We ran r²SCAN on trigonal Fe2Ni7 (space group P-31m) and found that its spectral reflectance R(λ) at 450 nm is 64 %, its spectral reflectance R(λ) at 550 nm is 66 %, its spectral reflectance R(λ) at 633 nm is 67 % and its spectral reflectance R(λ) at 650 nm is 68 %.
When tetragonal CaRu2GeSi (space group I4mm) is calculated with r²SCAN, the spectral reflectance R(λ) at 450 nm is 39 %, the spectral reflectance R(λ) at 550 nm is 46 %, the spectral reflectance R(λ) at 633 nm is 45 % and the spectral reflectance R(λ) at 650 nm is 46 %.
We ran r²SCAN+rVV10 on monoclinic SrLaI4 (space group C2/c) and found that its spectral reflectance R(λ) at 450 nm is 12 %, its spectral reflectance R(λ) at 550 nm is 12 %, its spectral reflectance R(λ) at 633 nm is 15 % and its spectral reflectance R(λ) at 650 nm is 17 %.
We ran r²SCAN on tetragonal LaRuPtGa2 (space group P4/nmm) and found that its spectral reflectance R(λ) at 450 nm is 48 %, its spectral reflectance R(λ) at 550 nm is 58 %, its spectral reflectance R(λ) at 633 nm is 57 % and its spectral reflectance R(λ) at 650 nm is 58 %.
We ran r²SCAN on Y3PtGa3Sn2 (space group P-62m) and found that its spectral reflectance R(λ) at 450 nm is 52 %, its spectral reflectance R(λ) at 550 nm is 56 %, its spectral reflectance R(λ) at 633 nm is 54 % and its spectral reflectance R(λ) at 650 nm is 54 %.
When monoclinic Ti2RhGe2 (space group C2/m) is calculated with r²SCAN, the spectral reflectance R(λ) at 450 nm is 47 %, the spectral reflectance R(λ) at 550 nm is 51 %, the spectral reflectance R(λ) at 633 nm is 53 % and the spectral reflectance R(λ) at 650 nm is 54 %.
When BaSi3 (space group P63/mmc) is calculated with r²SCAN, the spectral reflectance R(λ) at 450 nm is 46 %, the spectral reflectance R(λ) at 550 nm is 52 %, the spectral reflectance R(λ) at 633 nm is 49 % and the spectral reflectance R(λ) at 650 nm is 50 %.
We ran r²SCAN on orthorhombic Ba4Au3Sn (space group Pmm2) and found that its spectral reflectance R(λ) at 450 nm is 36 %, its spectral reflectance R(λ) at 550 nm is 38 %, its spectral reflectance R(λ) at 633 nm is 47 % and its spectral reflectance R(λ) at 650 nm is 48 %.
We ran r²SCAN on tetragonal YCoCuGe2 (space group I-4m2) and found that its spectral reflectance R(λ) at 450 nm is 45 %, its spectral reflectance R(λ) at 550 nm is 45 %, its spectral reflectance R(λ) at 633 nm is 52 % and its spectral reflectance R(λ) at 650 nm is 53 %.
When orthorhombic VRh3Zn2 (space group Cmmm) is calculated with r²SCAN, the spectral reflectance R(λ) at 450 nm is 64 %, the spectral reflectance R(λ) at 550 nm is 60 %, the spectral reflectance R(λ) at 633 nm is 58 % and the spectral reflectance R(λ) at 650 nm is 58 %.
When WCo3 (space group P-6m2) is calculated with r²SCAN, the spectral reflectance R(λ) at 450 nm is 62 %, the spectral reflectance R(λ) at 550 nm is 68 %, the spectral reflectance R(λ) at 633 nm is 70 % and the spectral reflectance R(λ) at 650 nm is 70 %.
We ran r²SCAN on monoclinic Pd2Cu3Ag2 (space group C2/m) and found that its spectral reflectance R(λ) at 450 nm is 52 %, its spectral reflectance R(λ) at 550 nm is 58 %, its spectral reflectance R(λ) at 633 nm is 63 % and its spectral reflectance R(λ) at 650 nm is 64 %.